{"formula": "CoFe8", "sg": "I4/mmm", "xc": "PET-OMat-S (machine-learned potential)", "enthalpy of formation [eV atom⁻¹]": 0.09}
{"formula": "ordered ZnS0.25Se0.5Te0.25", "sg": "R3m", "xc": "LAK", "calculated minimum direct energy gap [eV]": 1.206}
{"formula": "Pt2Cu5Ni", "sg": "I4/mmm", "xc": "DFT-PBEsol", "remark": "without LO-TO splitting", "highest Γ-point phonon frequency [1/cm]": 262}
{"formula": "CaSc2TiO6", "sg": "R-3", "xc": "DFT-HSE06", "average electron effective mass [mₑ]": 2.97}
{"formula": "ordered Si0.5Ge0.5", "sg": "P-3m1", "case": "under biaxial strain of -1.5% in the (0001) plane", "xc": "M05", "calculated minimum direct energy gap [eV]": 1.834}
{"formula": "ordered Hg0.5Zn0.5S0.5Se0.5", "sg": "P63mc", "xc": "PET-OMat-S (machine-learned potential)", "enthalpy of formation [eV atom⁻¹]": -0.43}
{"formula": "Ni2TaPO7", "sg": "Cm", "xc": "DFT-PBEsol", "remark": "not the ground state; without LO-TO splitting", "highest Γ-point phonon frequency [1/cm]": 1087}
{"formula": "Ti6Cd2Cu", "sg": "Fmmm", "case": "uniaxial [010] strain of +2.25%, laterally clamped", "xc": "HISS", "calculated band gap [eV]": 0.00}
{"formula": "YRh2Al2", "sg": "Fmmm", "xc": "DFT-PBEsol", "atomic volume [Å3/atom]": 17.5}
{"formula": "rhombohedral tungsten disulfide", "case": "under biaxial strain of +2.4% in the (0001) plane", "xc": "rev-vdW-DF2", "strain along the (0001) plane normal [%]": -1.381}
{"formula": "CuPbAsO4", "sg": "P-1", "case": "(001) biaxial strain, ε_∥ = +1.5%, ε_⊥ = 0", "xc": "DFT-HSE06", "calculated minimum direct energy gap [eV]": 3.362}
{"formula": "HfTaAg", "sg": "P4/nmm", "xc": "HSE03", "calculated band gap [eV]": 0.00}
{"formula": "Y4In2O9", "sg": "Cm", "xc": "SevenNet-0+D3(BJ) (machine-learned potential)", "frequency of the highest optical mode at Γ in the computed cell [1/cm]": 616.6}
{"formula": "Sr2ThCu2S5", "sg": "C2/m", "xc": "DFT-PBEsol", "bulk modulus B [GPa]": 54}
{"formula": "davemaoite (calcium metasilicate)", "sg": "Pm-3m", "xc": "B1WC", "calculated band gap [eV]": 5.79}
{"formula": "InMoO4F", "sg": "C2/m", "case": "-1.5% uniaxial strain along [001]", "xc": "HSE06+BSE", "binding energy E_b of the lowest-energy direct exciton [eV]": 2.171, "lowest bright exciton energy [eV]": 3.863, "n(589 nm) with excitonic effects": 1.826}
{"formula": "rock-salt indium monoselenide", "xc": "HSE06+D3(BJ)", "mean density of states in a window of roughly ±0.2 eV centred on E_F [states/eV per atom]": 0.433, "average Fermi velocity [10⁵ m/s]": 9.499}
{"formula": "Pt5Rh", "sg": "P4/mmm", "xc": "LAK", "mean density of states in a window of roughly ±0.2 eV centred on E_F [states/eV per atom]": 1.823}
{"formula": "Li3H3ICl2Br3", "sg": "Cm", "xc": "DFT-r2SCAN", "calculated band gap [eV]": 4.89}
{"formula": "CsRbKSb", "sg": "F-43m", "xc": "DFT-HSE06", "calculated band gap [eV]": 1.52}
{"formula": "2H-tungsten diselenide", "case": "sheared by +4.5% between the [11-20] and [0001] axes", "xc": "rVV10", "strain energy [meV atom⁻¹]": 1.859, "τ [GPa]": 0.583}
{"formula": "Sc2Te2S", "sg": "R-3m", "xc": "DFT (LDA)", "mean density of states in a window of roughly ±0.2 eV centred on E_F [states/eV per atom]": 0.139}
{"formula": "ordered In0.4Ga0.2Al0.4Sb", "sg": "Imm2", "xc": "PET-MAD-S 1.6+D3(BJ) (machine-learned potential)", "bulk modulus B [GPa]": 48}
{"formula": "Zn2STe", "sg": "R3m", "case": "+3% biaxial strain in the (10-10) plane", "xc": "PBE0-1/3", "calculated minimum direct energy gap [eV]": 2.119}